Computed values

crystal, symmetry, system, theory, result
Sn4Nb8W5O39, "P4, #75", (100) face, DFT-r2SCAN, γ_surf 0.8 J/m^2
AgCuReCl6, "R-3, #148", -, DFT-HSE06, theoretical band-gap energy 2.3 eV